the aqueous cleavage of the Si-O bond of Si(CH2Cl)(CH3)2-OSiH3 (a cluster model of a silylated oxide or low-k film) by F⁻, 3 further explicit waters, etchant at 1 mol/L, associative path; ωB97M-V/SMD//B3LYP-D4 (remark: this method missed its lab check); electronic energy of the reactant complex relative to the separated reactants -29.0 kJ/mol; electronic energy of the first transition state relative to the separated reactants (Si-F forms) 9.7 kJ/mol; electronic energy of the intermediate relative to the separated reactants (adduct) -8.0 kJ/mol; electronic energy of the second transition state relative to the separated reactants (Si-O breaks) 4.9 kJ/mol; electronic energy of the product complex relative to the separated reactants 2.6 kJ/mol
In-Sb bond oxidation in an aqueous medium with Br$_2$ as the oxidizing agent (InSb represented by an InCl$_2$(H$_2$O)-SbH$_2$ cluster), 3 further explicit waters, etchant at 1 mol/L, multistep oxidation; ωB97M-V/SMD//B3LYP-D4 (remark: this method missed its lab check; includes the metal's uptake of water; the metal may hold too few waters); electronic energy of the reactant complex relative to the separated reactants -48.9 kJ/mol; electronic energy of the intermediate relative to the separated reactants (with the bond whole and no new group other than water on the metal after the oxidant has split) -257.5 kJ/mol; electronic energy of the product complex relative to the separated reactants -308.8 kJ/mol
breaking of the Si-Si bond in the anionic cluster SiF$_3$-SiH$_2$BH$_3$⁻ by OH⁻ in water (B-doped silicon modelled as a cluster), 3 further explicit waters, etchant at 1 mol/L, associative path; ωB97M-V/SMD//B3LYP-D4 (remark: this method missed its lab check; continuum solvation is poor at so high a charge); electronic energy of the reactant complex relative to the separated reactants -23.8 kJ/mol; electronic energy of the intermediate relative to the separated reactants (adduct) -110.6 kJ/mol; electronic energy of the second transition state relative to the separated reactants (Si-Si breaks and H transfer) 31.1 kJ/mol; electronic energy of the product complex relative to the separated reactants -227.2 kJ/mol
the aqueous cleavage of the In-O bond of In(OH)F(H2O)-OIn(OH)2(H2O) (a cluster model of In2O3) by HF, 3 further explicit waters, etchant at 1 mol/L, a path on which the metal first binds the new group; ωB97M-V/SMD//B3LYP-D4 (remark: this method missed its lab check; includes the metal's uptake of water; the metal may hold too few waters; forms with a further bridge, which can be much lower, were left out); electronic energy of the reactant complex relative to the separated reactants -156.9 kJ/mol
HF$_2$⁻(aq) with NH$_4$⁺(aq) cleaving the Si-Si bond of Si(OH)$_2$-Si on an edge of a ten-atom silicon cluster capped with H modelling a (100) surface, 3 further explicit waters, etchant at 1 mol/L, its parts already together, associative path; ωB97M-V/SMD//B3LYP-D4 (remark: this method missed its lab check); electronic energy of the reactant complex relative to the separated reactants -49.6 kJ/mol; electronic energy of the first transition state relative to the separated reactants (Si-F forms) -21.7 kJ/mol; electronic energy of the first intermediate relative to the separated reactants (adduct) -31.5 kJ/mol; electronic energy of the second transition state relative to the separated reactants (Si-Si breaks) -24.5 kJ/mol; electronic energy of the second intermediate relative to the separated reactants (with the bond broken and a new group on the center) -33.7 kJ/mol; electronic energy of the third transition state relative to the separated reactants (3 H transfers) -15.8 kJ/mol
Ti–O bond cleavage in Ti(OH)$_3$-OTi(OH)$_3$ (a cluster model of TiO$_2$) by HF in aqueous solution, 4 further explicit waters, etchant at 1 mol/L, a path on which the metal first binds the new group; ωB97M-V/SMD//B3LYP-D4 (remark: this method missed its lab check; includes the metal's uptake of water; the metal may hold too few waters; forms with a further bridge, which can be much lower, were left out); electronic energy of the reactant complex relative to the separated reactants -98.3 kJ/mol; electronic energy of the first transition state relative to the separated reactants (Ti-F forms) -82.8 kJ/mol; electronic energy of the intermediate relative to the separated reactants (with the bond whole and a new group other than water on the metal) -136.2 kJ/mol; electronic energy of the second transition state relative to the separated reactants (Ti-O breaks) -100.6 kJ/mol; electronic energy of the product complex relative to the separated reactants -90.7 kJ/mol
the aqueous cleavage of the Ge-H bond of Ge(SiH3)3-H (a cluster model of SiGe) by NH2O⁻, 3 further explicit waters, etchant at 1 mol/L, associative path; ωB97M-V/SMD//B3LYP-D4 (remark: this method missed its lab check); electronic energy of the reactant complex relative to the separated reactants -34.4 kJ/mol; electronic energy of the first transition state relative to the separated reactants (Ge-O forms) 32.3 kJ/mol; electronic energy of the intermediate relative to the separated reactants (adduct) 21.9 kJ/mol; electronic energy of the second transition state relative to the separated reactants (Ge-H breaks and H transfer) 73.4 kJ/mol; electronic energy of the product complex relative to the separated reactants -0.1 kJ/mol
Si-C bond rupture in the SiF$_3$-C$_2$H$_5$ model cluster by acid hydrolysis with H$_3$O⁺(aq), representing a pristine or plasma-processed low-k film, 3 further explicit waters, etchant at 1 mol/L, associative path; ωB97M-V/SMD//B3LYP-D4 (remark: this method missed its lab check; probably too high, as the hydronium must stay beside the bond); electronic energy of the reactant complex relative to the separated reactants -19.8 kJ/mol; electronic energy of the first transition state relative to the separated reactants (Si-O forms) -3.5 kJ/mol; electronic energy of the intermediate relative to the separated reactants (adduct) -5.9 kJ/mol; electronic energy of the second transition state relative to the separated reactants (Si-O forms, Si-C breaks and 3 H transfers) 117.0 kJ/mol; electronic energy of the product complex relative to the separated reactants -91.9 kJ/mol
the aqueous oxidation of the Si-Ge bond of SiH(GeH3)(OH)-GeH3 (a cluster model of SiGe) by peracetic acid with HF, 3 further explicit waters, etchant at 1 mol/L, its parts already together, multistep oxidation; ωB97M-V/SMD//B3LYP-D4 (remark: this method missed its lab check); electronic energy of the reactant complex relative to the separated reactants -38.5 kJ/mol; electronic energy of the first transition state relative to the separated reactants (Si-O forms and H transfer) 9.5 kJ/mol; electronic energy of the intermediate relative to the separated reactants (adduct) 8.2 kJ/mol; electronic energy of the second transition state relative to the separated reactants (Ge-O forms, Si-Ge breaks, O-O breaks and 2 H transfers) 24.8 kJ/mol; electronic energy of the product complex relative to the separated reactants -504.8 kJ/mol
reaction in water in which H$_2$O$_2$ oxidizes the Si–C bond of Si(OSiH$_3$)$_2$(OH)-CH$_3$ (a molecular model of an organosilicate low-k material), 3 further explicit waters, etchant at 1 mol/L, multistep oxidation; ωB97M-V/SMD//B3LYP-D4 (remark: this method missed its lab check); electronic energy of the reactant complex relative to the separated reactants -37.0 kJ/mol; electronic energy of the first transition state relative to the separated reactants (Si-O forms and 2 H transfers) 40.6 kJ/mol; electronic energy of the intermediate relative to the separated reactants (adduct) 33.1 kJ/mol; electronic energy of the product complex relative to the separated reactants -376.8 kJ/mol
Si-Ge bond breaking by H2O, with assistance from H$_3$PO$_4$, in the water-solvated SiH$_3$-GeH$_3$ cluster model of SiGe, 3 further explicit waters, etchant at 1 mol/L, direct path with no adduct; ωB97M-V/SMD//B3LYP-D4 (remark: this method missed its lab check); electronic energy of the reactant complex relative to the separated reactants -20.4 kJ/mol; electronic energy of the first transition state relative to the separated reactants (Si-O forms, Si-Ge breaks and H transfer) 68.1 kJ/mol; electronic energy of the intermediate relative to the separated reactants (with the bond broken and a new group on the center) 61.5 kJ/mol; electronic energy of the second transition state relative to the separated reactants (2 H transfers) 69.6 kJ/mol; electronic energy of the product complex relative to the separated reactants -73.1 kJ/mol
aqueous cleavage of the Si-O bond of SiH(SiH3)2-OH (a cluster model of silicon) by acid hydrolysis with H3O⁺, 3 further explicit waters, etchant at 1 mol/L, associative path; ωB97M-V/SMD//B3LYP-D4 (remark: this method missed its lab check; probably too high, as the hydronium must stay beside the bond); electronic energy of the reactant complex relative to the separated reactants -34.9 kJ/mol; electronic energy of the first transition state relative to the separated reactants (Si-O forms and H transfer) -4.8 kJ/mol; electronic energy of the intermediate relative to the separated reactants (adduct) -13.1 kJ/mol; electronic energy of the second transition state relative to the separated reactants (Si-O breaks and H transfer) -6.0 kJ/mol; electronic energy of the product complex relative to the separated reactants -34.9 kJ/mol
the aqueous oxidation of the Si-Si bond of SiH2(SiH3)-SiH3 (a cluster model of silicon) by HO2⁻, 2 further explicit waters, etchant at 1 mol/L, multistep oxidation; ωB97M-V/SMD//B3LYP-D4 (remark: this method missed its lab check); electronic energy of the reactant complex relative to the separated reactants -28.3 kJ/mol; electronic energy of the intermediate relative to the separated reactants (with the bond whole) -44.4 kJ/mol; electronic energy of the second transition state relative to the separated reactants (Si-O forms, Si-Si breaks, O-O breaks and H transfer) -1.7 kJ/mol; electronic energy of the product complex relative to the separated reactants -549.7 kJ/mol
HF$_2$⁻ attack on Si(SiH$_3$)(SnH$_3$)(OH)–H (molecular model of SiGeSn) in water with rupture of the Si–H bond, 3 further explicit waters, etchant at 1 mol/L, associative path; ωB97M-V/SMD//B3LYP-D4 (remark: this method missed its lab check); electronic energy of the reactant complex relative to the separated reactants -44.1 kJ/mol; electronic energy of the first transition state relative to the separated reactants (Si-F forms) -10.4 kJ/mol; electronic energy of the intermediate relative to the separated reactants (adduct) -40.7 kJ/mol; electronic energy of the second transition state relative to the separated reactants (Si-H breaks and H transfer) -2.6 kJ/mol; electronic energy of the product complex relative to the separated reactants -100.8 kJ/mol
breaking of the silicon-silicon bond in Si(OH)$_3$-SiH$_2$SiH$_3$ (a molecular model of silicon) by HF under aqueous conditions, 3 further explicit waters, etchant at 1 mol/L, associative path; ωB97M-V/SMD//B3LYP-D4 (remark: this method missed its lab check); electronic energy of the reactant complex relative to the separated reactants -34.6 kJ/mol; electronic energy of the first transition state relative to the separated reactants (Si-F forms) -11.5 kJ/mol; electronic energy of the first intermediate relative to the separated reactants (adduct) -34.4 kJ/mol; electronic energy of the second transition state relative to the separated reactants (Si-Si breaks) 8.9 kJ/mol; electronic energy of the second intermediate relative to the separated reactants (with the bond broken and a new group on the center) -9.4 kJ/mol; electronic energy of the third transition state relative to the separated reactants (2 H transfers) 3.5 kJ/mol
wet-etch step in which aqueous HF$_2$⁻ breaks the Ge-O bond of the GeO$_2$ cluster model Ge(OH)$_3$-OGe(OH)$_3$, 2 further explicit waters, etchant at 1 mol/L, associative path; ωB97M-V/SMD//B3LYP-D4 (remark: this method missed its lab check); electronic energy of the reactant complex relative to the separated reactants -73.1 kJ/mol; electronic energy of the first transition state relative to the separated reactants (Ge-F forms and H transfer) -62.3 kJ/mol; electronic energy of the intermediate relative to the separated reactants (adduct) -77.8 kJ/mol; electronic energy of the second transition state relative to the separated reactants (Ge-O breaks and H transfer) -62.4 kJ/mol; electronic energy of the product complex relative to the separated reactants -103.1 kJ/mol
wet-etch step in which aqueous OH⁻ breaks the Ti-O bond of the TiO$_2$ cluster model Ti(OH)$_2$F-OTi(OH)$_3$, 3 further explicit waters, etchant at 1 mol/L, hydrolysis; ωB97M-V/SMD//B3LYP-D4 (remark: this method missed its lab check; includes the metal's uptake of water; the metal may hold too few waters; forms with a further bridge, which can be much lower, were left out); electronic energy of the reactant complex relative to the separated reactants -150.7 kJ/mol; electronic energy of the transition state relative to the separated reactants (Ti-O breaks) -112.4 kJ/mol
acid-assisted Si–F hydrolysis of Si(OH)$_3$-F in water (acid: H$_3$O⁺), 6 further explicit waters, etchant at 1 mol/L, associative path; ωB97M-V/SMD//B3LYP-D4 (remark: this method missed its lab check; probably too high, as the hydronium must stay beside the bond); electronic energy of the reactant complex relative to the separated reactants -49.0 kJ/mol; electronic energy of the first transition state relative to the separated reactants (Si-O forms) -24.0 kJ/mol; electronic energy of the first intermediate relative to the separated reactants (adduct) -40.0 kJ/mol; electronic energy of the second transition state relative to the separated reactants (H transfer) -21.8 kJ/mol; electronic energy of the second intermediate relative to the separated reactants (adduct) -22.8 kJ/mol; electronic energy of the third transition state relative to the separated reactants (Si-F breaks and 2 H transfers) 4.7 kJ/mol
hydrolytic cleavage of the silicon–nitrogen bond of the SiCN model compound SiF$_3$-N(CH$_3$)$_2$ by H$_3$O⁺ in aqueous acid, 3 further explicit waters, etchant at 1 mol/L, associative path; ωB97M-V/SMD//B3LYP-D4 (remark: this method missed its lab check); electronic energy of the reactant complex relative to the separated reactants -24.5 kJ/mol; electronic energy of the first transition state relative to the separated reactants (Si-O forms and H transfer) -20.4 kJ/mol; electronic energy of the intermediate relative to the separated reactants (adduct) -117.0 kJ/mol; electronic energy of the second transition state relative to the separated reactants (Si-N breaks and H transfer) -50.8 kJ/mol; electronic energy of the product complex relative to the separated reactants -164.4 kJ/mol
Ti-O bond-breaking reaction in wet etching of Ti silicate by aqueous HCl (cluster model Ti(OSiH$_3$)$_2$(OH)-OSiH$_3$), 3 further explicit waters, etchant at 1 mol/L, its parts already together, a path on which the metal first binds the new group; ωB97M-V/SMD//B3LYP-D4 (remark: this method missed its lab check; includes the metal's uptake of water; the metal may hold too few waters; forms with a further bridge, which can be much lower, were left out); electronic energy of the reactant complex relative to the separated reactants -102.5 kJ/mol; electronic energy of the first transition state relative to the separated reactants (Ti-Cl forms) -47.7 kJ/mol; electronic energy of the intermediate relative to the separated reactants (with the bond whole and a new group other than water on the metal) -77.9 kJ/mol; electronic energy of the second transition state relative to the separated reactants (Ti-O breaks) -46.6 kJ/mol; electronic energy of the product complex relative to the separated reactants -71.2 kJ/mol
Si-Ge bond oxidation in an aqueous medium with H$_2$SO$_5$ as the oxidizing agent (SiGe represented by a SiH(OH)$_2$-GeH$_3$ cluster), 3 further explicit waters, etchant at 1 mol/L, its parts already together, multistep oxidation; ωB97M-V/SMD//B3LYP-D4 (remark: this method missed its lab check); electronic energy of the reactant complex relative to the separated reactants -43.6 kJ/mol; electronic energy of the first transition state relative to the separated reactants (Si-O forms and 2 H transfers) 14.2 kJ/mol; electronic energy of the first intermediate relative to the separated reactants (adduct) -20.3 kJ/mol; electronic energy of the second transition state relative to the separated reactants (H transfer) -7.6 kJ/mol; electronic energy of the second intermediate relative to the separated reactants (adduct) -9.4 kJ/mol; electronic energy of the third transition state relative to the separated reactants (Ge-O forms, Si-Ge breaks, O-O breaks and H transfer) 34.4 kJ/mol
Si-Si oxidation in the SiH(SiH$_3$)(OH)-SiH$_3$ silicon cluster model by H$_2$SO$_5$(aq), 3 further explicit waters, etchant at 1 mol/L, its parts already together, multistep oxidation; ωB97M-V/SMD//B3LYP-D4 (remark: this method missed its lab check); electronic energy of the reactant complex relative to the separated reactants -41.5 kJ/mol; electronic energy of the first transition state relative to the separated reactants (Si-O forms and H transfer) 22.1 kJ/mol; electronic energy of the intermediate relative to the separated reactants (adduct) -8.1 kJ/mol; electronic energy of the product complex relative to the separated reactants -584.7 kJ/mol
the aqueous cleavage of the Si-N bond of Si(OH)F2-NHSiH3 (a cluster model of silicon nitride) by H2F3⁻, 3 further explicit waters, etchant at 1 mol/L, associative path; ωB97M-V/SMD//B3LYP-D4 (remark: this method missed its lab check); electronic energy of the reactant complex relative to the separated reactants -48.1 kJ/mol; electronic energy of the first transition state relative to the separated reactants (Si-F forms) -47.3 kJ/mol; electronic energy of the first intermediate relative to the separated reactants (adduct) -75.0 kJ/mol; electronic energy of the second transition state relative to the separated reactants (2 H transfers) -58.7 kJ/mol; electronic energy of the second intermediate relative to the separated reactants (adduct) -98.2 kJ/mol; electronic energy of the product complex relative to the separated reactants -137.4 kJ/mol
aqueous cleavage of the Si-C bond of SiF3-C≡CH (a cluster model of a low-k film, as made or after a plasma) by water, 3 further explicit waters, in pure water, associative path; ωB97M-V/SMD//B3LYP-D4 (remark: this method missed its lab check); electronic energy of the reactant complex relative to the separated reactants -19.5 kJ/mol; electronic energy of the first intermediate relative to the separated reactants (adduct) -43.9 kJ/mol; electronic energy of the second transition state relative to the separated reactants (H transfer) -40.6 kJ/mol; electronic energy of the second intermediate relative to the separated reactants (adduct) -55.5 kJ/mol; electronic energy of the third transition state relative to the separated reactants (Si-C breaks and 2 H transfers) 43.4 kJ/mol; electronic energy of the product complex relative to the separated reactants -97.6 kJ/mol
aqueous-phase Si–N bond breaking by NH$_3$ in silicon nitride modeled by the Si(NH$_2$)$_3$-NH$_2$ cluster, 3 further explicit waters, etchant at 1 mol/L, associative path; ωB97M-V/SMD//B3LYP-D4 (remark: this method missed its lab check); electronic energy of the reactant complex relative to the separated reactants -42.4 kJ/mol; electronic energy of the first transition state relative to the separated reactants (Si-N forms) -15.3 kJ/mol; electronic energy of the first intermediate relative to the separated reactants (adduct) -21.6 kJ/mol; electronic energy of the second transition state relative to the separated reactants (H transfer) 4.0 kJ/mol; electronic energy of the second intermediate relative to the separated reactants (adduct) -11.7 kJ/mol; electronic energy of the third transition state relative to the separated reactants (H transfer) -2.5 kJ/mol
aqueous oxidation of the Ge-Ge bond of GeH3-GeH3 (a cluster model of germanium) by peracetic acid with HF, 3 further explicit waters, etchant at 1 mol/L, its parts already together, one-step oxidation; ωB97M-V/SMD//B3LYP-D4 (remark: this method missed its lab check); electronic energy of the reactant complex relative to the separated reactants -21.9 kJ/mol; electronic energy of the product complex relative to the separated reactants -392.6 kJ/mol
Si-C bond rupture in the Si(OH)$_3$-C$_6$H$_5$ model cluster by acid hydrolysis with H$_3$O⁺(aq), representing a pristine or plasma-processed low-k film, 3 further explicit waters, etchant at 1 mol/L, direct path with no adduct; ωB97M-V/SMD//B3LYP-D4 (remark: this method missed its lab check; probably too high, as the hydronium must stay beside the bond); electronic energy of the reactant complex relative to the separated reactants -45.5 kJ/mol; electronic energy of the first transition state relative to the separated reactants (H transfer) 69.1 kJ/mol; electronic energy of the intermediate relative to the separated reactants (with the bond whole) 15.2 kJ/mol; electronic energy of the second transition state relative to the separated reactants (Si-O forms and Si-C breaks) 36.1 kJ/mol; electronic energy of the product complex relative to the separated reactants -130.9 kJ/mol
breaking of the silicon-silicon bond in Si(OH)$_3$-Si(SiH$_3$)$_3$ (a molecular model of silicon) by HF under aqueous conditions, 3 further explicit waters, etchant at 1 mol/L, associative path; ωB97M-V/SMD//B3LYP-D4 (remark: this method missed its lab check); electronic energy of the reactant complex relative to the separated reactants -41.9 kJ/mol; electronic energy of the first transition state relative to the separated reactants (Si-F forms) -14.0 kJ/mol; electronic energy of the first intermediate relative to the separated reactants (adduct) -27.5 kJ/mol; electronic energy of the second transition state relative to the separated reactants (Si-Si breaks) -14.9 kJ/mol; electronic energy of the second intermediate relative to the separated reactants (with the bond broken and a new group on the center) -35.8 kJ/mol; electronic energy of the third transition state relative to the separated reactants (H transfer) -26.9 kJ/mol
aqueous cleavage of the Si-H bond in SiH$_2$(NH$_2$)-H (cluster model of H-rich nitride or polysilazane) by OH⁻, 3 further explicit waters, etchant at 1 mol/L, associative path; ωB97M-V/SMD//B3LYP-D4 (remark: this method missed its lab check); electronic energy of the reactant complex relative to the separated reactants -23.7 kJ/mol; electronic energy of the first transition state relative to the separated reactants (Si-O forms) -14.9 kJ/mol; electronic energy of the first intermediate relative to the separated reactants (adduct) -47.2 kJ/mol; electronic energy of the second transition state relative to the separated reactants (H transfer) -22.9 kJ/mol; electronic energy of the second intermediate relative to the separated reactants (adduct) -54.9 kJ/mol; electronic energy of the third transition state relative to the separated reactants (Si-O forms) -26.8 kJ/mol
aqueous-phase reaction Si(SiH$_3$)(OH)$_2$-SiH$_3$ + HF in the presence of HCl (Si–Si cleavage, Si cluster model), 3 further explicit waters, etchant at 1 mol/L, its parts already together, associative path; ωB97M-V/SMD//B3LYP-D4 (remark: this method missed its lab check); electronic energy of the reactant complex relative to the separated reactants -50.4 kJ/mol
aqueous cleavage of the B-O bond of BF2-OSi(OH)3 (a cluster model of borosilicate glass) by HO2⁻ (keeping its O-O bond), 3 further explicit waters, etchant at 1 mol/L, associative path; ωB97M-V/SMD//B3LYP-D4 (remark: this method missed its lab check); electronic energy of the reactant complex relative to the separated reactants -89.6 kJ/mol; electronic energy of the first intermediate relative to the separated reactants (adduct) -190.6 kJ/mol; electronic energy of the second transition state relative to the separated reactants (H transfer) -111.6 kJ/mol; electronic energy of the second intermediate relative to the separated reactants (adduct) -121.8 kJ/mol; electronic energy of the product complex relative to the separated reactants -180.3 kJ/mol